Relaxed structures from a DFT study of interstitial O near the interface of monoclinic HfO2(001) on amorphous SiO2

They can include metastable forms and reference structures, such as a clean host or a free molecule. Learned potentials proposed many of the starting structures, and made any amorphous part.

A periodic cell (Hf100O357Si78), relaxed in HSE06:
535
Lattice="11.5873 11.5557 0 -11.3424 11.5557 0 0 0 26.6217" pbc="T T T"
O -0.975 1.831 0.106
O 0.516 4.085 0.057
O 2.844 8.655 0.063
O 7.946 8.832 0.096
O -3.536 8.875 0.125
O -8.031 11.336 0.103
O 3.465 11.336 0.098
O -0.852 13.388 0.109
O 0.666 15.633 0.051
O 3.002 20.196 0.094
O 1.179 6.734 0.242
O 1.308 18.289 0.213
O -5.185 15.728 0.316
O 6.286 15.706 0.306
O -1.85 5.294 0.52
O 0.568 9.316 0.535
O -8.569 13.867 0.52
O 2.922 13.868 0.519
O -1.699 16.846 0.518
O 0.714 20.861 0.517
Hf 5.7 11.412 0.647
O 7.588 11.82 0.594
O 5.448 7.044 0.731
O -3.919 11.818 0.667
O -6.014 7.025 0.762
Hf -5.817 11.425 0.752
Hf 3.541 6.8 0.927
Hf -1.482 9.024 1
Hf 3.666 18.335 0.953
Hf -1.345 20.567 0.968
Hf 0.777 2.236 1.223
Hf 0.905 13.785 1.225
Hf -3.711 4.485 1.262
Hf -3.58 16.05 1.252
Hf -2.235 12.348 1.419
Hf 9.247 12.344 1.405
Hf 4.847 14.744 1.368
Hf -6.619 14.775 1.398
Hf 2.401 10.102 1.548
Hf 0.115 5.585 1.597
Hf -9.063 10.102 1.553
Hf 0.254 17.14 1.584
Hf -4.646 7.991 1.685
Hf 6.814 8.004 1.666
O 3.612 4.928 1.761
O -10.154 11.873 1.78
O 1.321 11.875 1.788
O -3.035 14.248 1.825
O 8.432 14.237 1.819
O 3.75 16.457 1.766
O -5.6 9.728 1.919
O 5.85 9.747 1.878
O -0.847 7.352 2.022
O -0.713 18.907 2.003
O 5.586 13.003 2.331
O -1.345 10.698 2.42
O 10.127 10.689 2.396
O -5.876 13.029 2.382
O 0.9 3.777 2.546
O -3.726 6.17 2.472
O 3.273 8.357 2.55
O 1.031 15.334 2.543
O -3.6 17.732 2.457
O -8.181 8.365 2.573
O -0.649 1.746 2.739
O -2.853 8.67 2.736
O 8.614 8.669 2.712
O -0.52 13.304 2.742
O 1.65 6.268 2.844
O -7.586 10.98 2.761
O 3.839 10.957 2.795
O -5.041 15.586 2.831
O 6.424 15.572 2.829
O 1.805 17.826 2.82
O -1.156 5.111 3.232
O -7.805 14.422 3.228
O 3.667 14.406 3.221
O -1.018 16.672 3.226
O 1.243 9.74 3.272
O -3.201 12.123 3.306
O 8.255 12.106 3.273
O 1.377 21.299 3.276
O -5.582 7.58 3.499
O 5.875 7.582 3.474
Hf 2.613 4.628 3.701
Hf -1.977 6.97 3.722
Hf 4.829 9.352 3.741
Hf -11.13 11.558 3.653
Hf 0.333 11.558 3.661
Hf 7.266 13.844 3.683
Hf -4.198 13.858 3.699
Hf 2.748 16.17 3.694
Hf -1.85 18.526 3.706
Hf -6.628 9.35 3.752
Hf -7.374 12.622 4.034
Hf 4.085 12.609 4.025
Hf 1.759 7.936 4.131
Hf -2.802 10.306 4.114
Hf 8.662 10.299 4.094
Hf 1.894 19.487 4.133
Hf -0.612 3.352 4.159
Hf -5.153 5.687 4.18
Hf -0.483 14.912 4.16
Hf -5.031 17.255 4.175
O -9.405 12.349 4.407
O 2.055 12.346 4.417
O -2.615 3.033 4.509
O 4.319 5.392 4.484
O -4.811 10.03 4.474
O 6.65 10.023 4.456
O -2.485 14.601 4.514
O 4.442 16.942 4.487
O -0.244 7.559 4.578
O -0.116 19.116 4.562
O 10.541 10.556 5.042
O -5.483 12.877 5.043
O 5.977 12.871 5.021
O 1.301 3.641 5.102
O -3.253 5.931 5.123
O -0.921 10.558 5.059
O 1.429 15.194 5.103
O -3.128 17.49 5.115
O -7.822 8.25 5.164
O 3.636 8.255 5.151
O -0.311 1.467 5.333
O -7.092 10.726 5.346
O -0.19 13.026 5.344
O 2.067 6.079 5.421
O -2.513 8.386 5.383
O 4.378 10.72 5.35
O -4.736 15.338 5.389
O 6.725 15.333 5.386
O 2.189 17.634 5.417
O -2.389 19.941 5.368
O 1.36 8.974 5.922
O -3.186 11.3 5.939
O 8.277 11.302 5.915
O -7.748 13.61 5.902
O 3.716 13.603 5.898
O 1.486 20.526 5.919
O -0.971 4.384 5.957
O 5.955 6.604 6.044
O -0.843 15.944 5.959
O -5.51 6.593 6.054
Hf 1.593 1.741 6.281
Hf -2.987 4.056 6.346
Hf -5.186 10.964 6.302
Hf 6.28 10.959 6.29
Hf 1.716 13.294 6.289
Hf -2.859 15.614 6.35
Hf -0.489 20.175 6.338
Hf 3.928 6.36 6.377
Hf -0.614 8.623 6.351
Hf 4.051 17.913 6.38
Hf -8.358 9.655 6.746
Hf 3.104 9.657 6.744
Hf -1.438 11.977 6.722
Hf 10.023 11.973 6.706
Hf -6.024 14.311 6.722
Hf 5.436 14.307 6.714
Hf 0.77 5.067 6.789
Hf -3.768 7.349 6.796
Hf 0.898 16.621 6.791
Hf -3.642 18.905 6.79
O -9.328 11.446 7.035
O 2.137 11.447 7.048
O 4.37 4.539 7.145
O -4.75 9.126 7.11
O 6.718 9.126 7.103
O -2.372 13.795 7.139
O 9.089 13.789 7.127
O 4.489 16.088 7.146
O -0.15 6.858 7.242
O -0.024 18.412 7.237
O 6.326 12.605 7.649
O -0.465 21.833 7.637
O 1.649 3.356 7.71
O -0.588 10.279 7.655
O -5.135 12.608 7.664
O 1.773 14.909 7.716
O -2.897 5.655 7.768
O -7.464 7.958 7.769
O 3.998 7.96 7.763
O -2.77 17.212 7.772
O 0.103 1.289 7.939
O -6.68 10.52 7.933
O 4.785 10.517 7.931
O 2.448 5.916 8.043
O -2.111 8.193 8.042
O 0.227 12.844 7.958
O -4.321 15.182 7.996
O 7.142 15.178 7.988
O 2.574 17.469 8.044
O -1.986 19.745 8.029
O 2.007 9.3 8.51
O -2.513 11.64 8.53
O 8.945 11.633 8.511
O -7.064 13.988 8.536
O 4.4 13.983 8.535
O 2.133 20.856 8.507
O -0.311 4.708 8.615
O -0.187 16.261 8.62
O -4.8 7.035 8.683
O 6.663 7.032 8.676
Hf -5.795 8.807 8.945
Hf 5.666 8.805 8.938
Hf -10.375 11.114 8.866
Hf 1.087 11.111 8.883
Hf -3.431 13.43 8.908
Hf 8.03 13.424 8.894
Hf 3.323 4.209 8.975
Hf 3.447 15.759 8.977
Hf -1.234 6.511 9.07
Hf -1.108 18.066 9.067
Hf 4.822 12.149 9.283
Hf -6.638 12.155 9.287
Hf 0.16 2.893 9.366
Hf -4.367 5.203 9.432
Hf -2.086 9.833 9.369
Hf 9.379 9.828 9.352
Hf 0.283 14.449 9.381
Hf -4.243 16.762 9.44
Hf 2.487 7.553 9.457
Hf 2.62 19.109 9.454
O -4.072 9.538 9.737
O 7.392 9.531 9.725
O -8.635 11.814 9.659
O 2.828 11.809 9.672
O -1.828 2.438 9.853
O 0.526 7.097 9.93
O -1.704 13.997 9.875
O -6.247 16.446 9.866
O 5.218 16.439 9.867
O 0.657 18.652 9.922
O -0.208 10.132 10.213
O 6.706 12.395 10.246
O -0.084 21.689 10.189
O 2.019 3.181 10.3
O -4.755 12.4 10.259
O 2.145 14.732 10.312
O -2.505 5.372 10.384
O -7.035 7.735 10.39
O 4.424 7.736 10.389
O -2.38 16.935 10.403
O 0.466 0.991 10.534
O -6.325 10.23 10.518
O 5.139 10.224 10.511
O -4.005 14.848 10.533
O 7.457 14.841 10.521
O 2.834 5.6 10.639
O 0.589 12.545 10.562
O 2.961 17.153 10.644
O -1.771 7.907 10.74
O -1.643 19.466 10.725
O 2.109 8.826 11.113
O 8.974 10.942 11.131
O -7.025 13.184 11.062
O 4.439 13.176 11.065
O 2.239 20.382 11.108
O -0.214 3.869 11.244
O -2.492 10.946 11.152
O -0.086 15.426 11.258
O -4.748 6.112 11.513
Hf -9.023 12.766 11.518
Hf 2.447 12.76 11.533
O -4.627 17.674 11.519
Hf -2.249 3.621 11.569
Hf 4.709 5.92 11.63
Hf -4.402 10.457 11.613
Hf 7.064 10.45 11.597
Hf -2.123 15.182 11.59
Hf 4.837 17.471 11.633
Hf 0.113 8.241 11.721
Hf 0.248 19.791 11.708
Hf -0.705 11.526 11.85
Hf 10.763 11.522 11.816
Hf -5.215 13.757 11.797
Hf 6.25 13.752 11.788
Hf -7.608 9.462 11.901
Hf 3.854 9.458 11.898
Hf 1.546 4.592 12.029
Hf 1.685 16.139 12.039
O -8.434 11.142 12.335
O 3.024 11.132 12.348
Hf -3.058 7.025 12.387
O -3.949 8.754 12.38
O 7.531 8.753 12.372
Hf -2.924 18.583 12.383
O -6.334 15.415 12.498
O 5.136 15.405 12.51
O 1.459 6.863 12.578
O 1.597 18.421 12.585
O -0.448 9.826 12.722
O -0.308 21.384 12.696
O 2.535 2.892 12.835
O -1.706 13.202 12.806
O 9.767 13.202 12.766
O -4.14 12.231 12.881
O 7.333 12.222 12.86
O 2.672 14.437 12.855
O -7.445 7.692 12.989
O 4.002 7.698 12.997
O -3.727 14.629 13.037
O 7.744 14.621 13.022
O -2.124 4.942 13.064
O -6.016 10.508 13.099
O 5.46 10.497 13.082
O -10.642 12.208 13.129
O -1.99 16.492 13.097
O -0.986 7.062 13.193
O 0.818 12.197 13.175
O -0.849 18.614 13.161
O 3.283 5.38 13.273
O 3.417 16.931 13.288
Si -7.359 14.667 13.541
Si 2.715 6.872 13.592
O 4.913 13.143 13.597
O -6.576 13.16 13.594
Si -3.097 13.264 13.648
Si 8.383 13.254 13.615
Si 4.124 14.649 13.561
Si 2.855 18.428 13.594
O 0.461 4.769 13.651
O 0.598 16.323 13.654
Si -0.895 5.562 13.935
Si -0.748 17.133 13.937
Si -6.323 11.617 14.239
Si 5.168 11.597 14.233
O 1.607 9.811 14.284
O 1.754 21.385 14.255
O -3.409 6.904 14.361
Si -10.628 11.281 14.443
O -3.241 18.492 14.369
Si 0.838 11.272 14.49
O 10.795 11.006 15.021
O 2.305 7.392 15.069
O -0.666 11.006 15.084
O -7.544 11.078 15.106
O 3.941 11.054 15.087
O 4.009 15.016 15.087
O -7.488 15.059 15.058
O 2.464 18.97 15.068
O 8.348 13.236 15.234
O -3.153 13.256 15.271
O -5.21 11.831 15.374
O 6.291 11.787 15.365
O -1.104 5.319 15.526
O -2.474 9.069 15.531
O -0.906 16.95 15.54
Si 1.754 20.356 15.521
Si 1.627 8.786 15.551
O 8.968 9.122 15.575
O 1.653 11.94 15.745
O -9.845 11.975 15.701
Si -3.237 7.641 15.764
Si -3.093 19.219 15.779
O 0.199 20.166 15.888
O 0.089 8.641 15.999
Si -1.107 9.75 16.019
Si -0.959 21.312 15.977
Si 7.055 12.922 16.204
Si -4.474 12.976 16.222
Si -8.59 11.148 16.316
Si 2.923 11.105 16.322
O 6.792 7.843 16.428
O -4.688 7.879 16.407
O -5.359 14.335 16.411
O 6.141 14.252 16.442
Si 4.739 15.083 16.515
Si -6.761 15.161 16.481
O -9.033 9.615 16.683
O 2.485 9.574 16.685
O 4.73 5.187 16.75
O 4.91 16.661 16.792
O -2.448 6.855 16.973
O -2.273 18.462 16.985
Si -1.24 5.789 17.064
Si -1.053 17.414 17.076
O 0.146 6.477 17.531
O -1.286 10.293 17.512
O -7.812 14.549 17.531
O -0.981 21.859 17.477
O -6.889 7.678 17.629
O 3.567 11.831 17.597
O -7.998 11.909 17.597
O 7.447 12.297 17.636
O 3.699 14.461 17.573
O 0.314 18.116 17.589
O 4.595 7.729 17.661
O -4.193 12.372 17.691
Si -5.399 8.335 17.762
Si 6.11 8.315 17.794
O -5.208 9.93 17.835
Si 4.201 6.175 17.925
O 6.351 9.899 17.88
Si 4.353 17.673 17.931
O 2.778 17.495 18.149
O -1.49 4.645 18.23
O 2.625 6.065 18.152
O -1.309 16.238 18.204
Si 3.253 13.179 18.44
Si -8.297 13.29 18.398
O 1.474 1.802 18.732
Si -4.501 11.111 18.687
Si 7.147 11.064 18.665
Si 1.166 6.312 18.762
O 1.679 13.188 18.777
Si 1.361 17.89 18.792
Si 10.156 10.542 19.041
Si -1.484 10.56 19.074
O 4.992 5.656 19.231
O 6.676 7.683 19.189
O -4.815 7.75 19.168
O 8.561 10.612 19.309
O 5.164 17.221 19.251
O -3.072 10.732 19.354
O 10.909 11.902 19.439
O -0.615 11.866 19.455
Si -0.773 4.353 19.69
O 0.684 5.057 19.655
O 1.135 7.627 19.678
O -7.403 13.317 19.725
Si -0.625 15.909 19.667
O 0.787 16.702 19.726
O 1.527 19.229 19.663
O -5.583 11.401 19.843
O 4.166 13.21 19.755
Si 0.368 1.482 19.875
O -0.936 9.296 19.935
O 6.149 11.462 19.854
Si 0.485 12.975 19.853
O -0.336 14.351 19.927
O -0.517 20.896 19.894
Si 6.152 6.418 20.045
O -0.536 2.803 20.05
Si -5.306 6.496 20.057
O -3.959 16.982 20.312
O -4.042 5.562 20.376
Si 0.485 8.805 20.534
O 1.516 10.05 20.481
O -9.603 10.111 20.474
Si 0.913 20.442 20.505
Si -6.548 12.363 20.696
Si 5.297 12.533 20.67
O -1.62 4.966 20.932
O -1.546 16.375 20.916
O -10.164 12.55 21.212
O 6.371 13.59 21.218
O 1.216 12.525 21.256
O 3.57 11.011 21.412
O 5.467 6.807 21.469
O -6.032 6.913 21.453
O -5.502 13.265 21.516
Si -3.01 16.545 21.542
Si -3.061 5.19 21.602
Si 1.933 11.114 21.622
Si -9.266 11.238 21.601
O -7.669 11.568 21.585
O 4.501 11.929 21.998
O -6.113 15.742 21.991
O 5.4 15.851 21.991
O 0.324 8.374 22.092
O 0.705 20.018 22.058
O -3.59 15.134 22.152
O -3.621 3.834 22.331
Si -5.092 14.547 22.381
Si 6.491 14.713 22.354
Si 5.037 5.693 22.56
Si 5.169 17.352 22.558
O -3.093 6.414 22.685
O -3.039 17.73 22.669
O -9.752 10.607 23.033
O 3.543 5.814 23.097
O 1.435 10.548 23.064
O 3.678 17.434 23.114
Si 0.532 9.232 23.446
Si 0.877 20.879 23.412
O -5.423 5.959 23.816
O 6.14 13.97 23.763
O -5.333 17.394 23.843
O -5.284 14.025 23.911
O -0.564 21.354 23.94
Si -4.038 6.737 23.979
O -0.899 9.696 24.005
Si -3.934 18.153 23.97
O 7.14 8.16 24.235
O -4.345 8.283 24.269
O -1.156 12.214 24.334
O 10.266 12.245 24.329
O -0.249 2.989 24.423
O 1.701 4.663 24.363
O -0.095 14.523 24.422
O 1.856 16.201 24.352
O 8.29 10.406 24.486
Si 3.36 16.723 24.543
Si 3.211 5.167 24.552
O 1.212 8.355 24.614
O -3.284 10.567 24.578
O -7.811 12.991 24.599
O 3.617 13.001 24.577
O 1.462 19.96 24.603
O -0.755 5.51 24.768
Si -1.727 10.783 24.842
Si 9.816 10.755 24.794
Si 4.929 13.966 24.824
O -0.605 17.045 24.757
Si -6.535 13.988 24.913
O -7.201 15.448 24.932
O 4.317 15.449 24.855
Si 0.323 4.358 25.07
Si 0.476 15.898 25.062
Si -0.376 1.613 25.209
Si -0.235 13.155 25.221
O -3.315 6.099 25.283
Si 7.286 9.403 25.278
Si -4.236 9.495 25.346
O -3.175 17.57 25.281
O 3.43 6.221 25.695
O 5.954 10.184 25.7
O -10.215 12.647 25.678
O 1.261 12.64 25.715
O 3.575 17.731 25.727
Si -1.784 6.222 25.783
O -5.588 10.217 25.784
Si -1.642 17.756 25.766
Si -8.581 12.663 25.988
Si 2.903 12.665 25.99
O -1.189 19.262 26.008
O -1.313 7.715 26.055
Si 1.334 8.211 26.212
Si 1.504 19.769 26.199
O 5.344 13.385 26.304
O 9.981 10.75 26.411
O -6.143 13.4 26.391
O -1.521 10.78 26.453
